When CuLaSSe₂Sr (Cmcm) is calculated with r²SCAN+rVV10, the minimum Cu–S interatomic distance is 2.45 Å, the minimum Cu–Se interatomic distance is 2.46 Å, the minimum La–S interatomic distance is 2.87 Å and the minimum Sr–S interatomic distance is 3.03 Å.
When CaCl₂H (C2/m) is calculated with r²SCAN+rVV10, the minimum H–H interatomic distance is 0.75 Å, the minimum H–Cl interatomic distance is 2.68 Å and the minimum Ca–Cl interatomic distance is 2.75 Å.
We ran r²SCAN on the molybdenum nickel arsenide MoNiAs (Pnma) and found that its minimum Ni–As interatomic distance is 2.31 Å and its minimum Mo–As interatomic distance is 2.55 Å.
When Mg₆ZnSn intermetallic (P4/mmm) is calculated with r²SCAN, the minimum Mg–Mg interatomic distance is 3.03 Å, the minimum Mg–Zn interatomic distance is 3.03 Å and the minimum Mg–Sn interatomic distance is 3.10 Å.
We ran r²SCAN on the palladium bismuth arsenide Pd₄BiAs (C2/c) and found that its minimum Pd–As interatomic distance is 2.48 Å and its minimum Pd–Bi interatomic distance is 2.81 Å.
When Fr5O6At (C2/m) is calculated with r²SCAN+rVV10, the minimum O–At interatomic distance is 2.02 Å and the minimum Fr–O interatomic distance is 2.96 Å.
We ran r²SCAN+rVV10 on La6MgGe2Se14 (P3) and found that its minimum Ge–Se interatomic distance is 2.31 Å, its minimum Mg–Se interatomic distance is 2.76 Å and its minimum La–Se interatomic distance is 2.99 Å.
We ran r²SCAN+rVV10 on the calcium indium protactinium telluride Ca₂In₃PaTe₆ (C2/m) and found that its minimum Pa–Te interatomic distance is 3.01 Å, its minimum Ca–Te interatomic distance is 3.17 Å and its minimum In–Te interatomic distance is 3.31 Å.
When the potassium europium bromide KEuBr₃ (R3̄) is calculated with r²SCAN+rVV10, the minimum Eu–Br interatomic distance is 2.99 Å and the minimum K–Br interatomic distance is 3.20 Å.
We ran r²SCAN on Ir₂Ga₃ intermetallic (P3̄m1) and found that its minimum Ir–Ga interatomic distance is 2.49 Å.
We ran r²SCAN on the gold tin selenide AuSnSe₂ (R3̄m) and found that its minimum Au–Se interatomic distance is 2.79 Å and its minimum Sn–Se interatomic distance is 2.88 Å.
We ran r²SCAN+U+rVV10 on the rubidium bismuth cobalt chloride RbBiCo₂Cl₈ (R3̄) and found that its minimum Co–Cl interatomic distance is 2.20 Å, its minimum Bi–Cl interatomic distance is 2.72 Å and its minimum Rb–Cl interatomic distance is 3.59 Å.
We ran r²SCAN on Sc4MgRh2Pd (R-3m) and found that its minimum Sc–Pd interatomic distance is 2.76 Å, its minimum Sc–Rh interatomic distance is 2.81 Å and its minimum Sc–Mg interatomic distance is 2.90 Å.
When Ca2CoWO6 (C2/m) is calculated with r²SCAN+U, the minimum W–O interatomic distance is 1.92 Å, the minimum Co–O interatomic distance is 2.06 Å and the minimum Ca–O interatomic distance is 2.31 Å.
When the thallium copper mercury iodide Tl₂CuHgI₆ (C2/m) is calculated with r²SCAN+rVV10, the minimum Cu–I interatomic distance is 2.63 Å, the minimum Hg–I interatomic distance is 2.66 Å and the minimum Tl–I interatomic distance is 3.46 Å.
When the strontium palladium tin phosphide SrPd₂SnP (P4/nmm) is calculated with r²SCAN, the minimum Pd–P interatomic distance is 2.39 Å, the minimum Pd–Sn interatomic distance is 2.75 Å and the minimum Sr–Pd interatomic distance is 3.25 Å.
We ran r²SCAN on Y3Rh4Sn4 (Immm) and found that its minimum Rh–Sn interatomic distance is 2.58 Å, its minimum Y–Sn interatomic distance is 3.15 Å and its minimum Y–Rh interatomic distance is 3.21 Å.
We ran r²SCAN on Ir2Si (Fm-3m) and found that its minimum Ir–Si interatomic distance is 2.43 Å.
We ran r²SCAN+rVV10 on the cesium copper cadmium bromide Cs₂CuCdBr₆ (I4/mmm) and found that its minimum Cu–Br interatomic distance is 2.45 Å, its minimum Cd–Br interatomic distance is 2.59 Å and its minimum Cs–Br interatomic distance is 3.76 Å.
We ran r²SCAN on BiC₂Hf₄Te (P6̄m2) and found that its minimum Hf–C interatomic distance is 2.31 Å, its minimum Hf–Te interatomic distance is 2.93 Å and its minimum Hf–Bi interatomic distance is 3.08 Å.
We ran r²SCAN on Nb2WCr (P4/mmm) and found that its minimum Nb–Cr interatomic distance is 2.75 Å and its minimum Nb–W interatomic distance is 2.75 Å.
We ran r²SCAN on BaPt₂Ga₄ intermetallic (Immm) and found that its minimum Ga–Ga interatomic distance is 2.60 Å, its minimum Pt–Ga interatomic distance is 2.60 Å and its minimum Ba–Ga interatomic distance is 3.31 Å.
When RbIn2NpCl6 (R3) is calculated with r²SCAN+rVV10, the minimum Np–Cl interatomic distance is 2.72 Å, the minimum In–Cl interatomic distance is 2.94 Å and the minimum Rb–Cl interatomic distance is 3.16 Å.
When the barium vanadium fluoride BaV₄F₁₂ (I4/mmm) is calculated with r²SCAN+U, the minimum V–F interatomic distance is 1.99 Å and the minimum Ba–F interatomic distance is 2.73 Å.